First-principles data

Within HSE06 hybrid DFT, an oxygen vacancy in a TiN(001)/a-ZrO2/TiN(001) electrode stack (6.0 Å from the electrode's outer plane at interface 1, in the amorphous ZrO2, at a site bonded to 3 Zr, 8.6×10¹³ per cm²) (remark: one site in one model; only metastable here) is found to have an equilibrium defect charge state at the electrode's Fermi level of 2 e, a number of electrons transferred from the defect to the electrode (Bader) of 0.82 and a shortest distance across the vacancy, Zr-Zr of 3.72 Å.